Computed values

PtAuIn$_2$Ge$_2$ [R$\bar{3}$m, no. 166] by DFT-LDA => density of states N(E) averaged over approximately E$_F$ ± 0.2 eV 0.396 states/eV per atom
ScTaO4 [Cmmm] by DFT (PBE) => harmonic mean of the directional hole effective masses 2.280 m_0, G$_H$ 93.19 GPa, Hill-averaged Young's modulus 239.8 GPa, Voigt-Reuss-Hill Poisson ratio ν$_{VRH}$ 0.287, longitudinal wave speed c$_L$ in a polycrystal 6.882 km s⁻¹
Be3MnAu3Hg [R3] by DFT (PBEsol) => net spin moment 0.00 Bohr magnetons per atom
CdTiO2Se [P4/mmm], on the lattice of CdTiO2S by DFT (PBEsol) => density of states N(E) averaged over approximately E$_F$ ± 0.2 eV 0.143 states/eV per atom
ScTiO$_3$ [R$\bar{3}$c, no. 167] by MACE-MPA-0 (machine-learned potential) (remark: without LO-TO splitting) => maximum zone-center phonon frequency (no LO-TO splitting) 561 cm-1
Pt$_3$Fe [P4/mmm, no. 123], +1.6% uniaxial strain parallel to [100] by MEAM (force field) => strain-induced change in total energy 1.578 meV atom⁻¹, uniaxial stress (tension positive) 2.276 GPa
Mg2HfSnO6 [P4/mmm] by DFT (PBEsol) => average electron effective mass 0.25 m_0
Ir$_2$PtCuAl$_8$ [C222, no. 21], +1.2% uniaxial strain parallel to [001] by DFT (PBEsol) => strain-induced change in total energy 1.020 meV atom⁻¹, uniaxial stress (tension positive) 1.702 GPa
RbMnSb [P4/nmm, no. 129], +3% isotropic strain within the (001) plane by PBE0 => calculated bandgap 2.41 eV
TaRhCo$_2$ [P4/mmm, no. 123], (100)-plane biaxial strain: +1.5%, cell clamped out of plane by DFT (PBEsol) (remark: without LO-TO splitting) => maximum zone-center phonon frequency (no LO-TO splitting) 240 cm-1
Ru$_3$Co [P$\bar{6}$m2, no. 187] by DFT (PBEsol) (remark: doubtful) => net spin moment 0.00 Bohr magnetons per atom
PbTiO$_3$ [R3m, no. 160] by SevenNet-l3i5+D3(BJ) (machine-learned potential) => E − E(Pm$\bar{3}$m) -12.90 meV atom⁻¹